First-principles data

bare alpha-Al2O3 (0001), surface Al atom (bonded to 3 O, and to Cl of the adsorbate; 0.3 Å above the adsorbate-free surface's top heavy atom) beside reacted GeCl4 (split into Cl3Ge (on Al and O) and Cl (on Al)), adsorption density 0.73 nm⁻²; PBEsol ΔSCF on r2SCAN+rVV10 geometries (remark: its lab check passed, but had no case like this; its calibration, in a metal, may not carry over; other products may be lower); Al 2p3/2 core-electron binding energy (CEBE) from the adsorbate-free substrate's vacuum level on a scale anchored to one measured line: 78.74 eV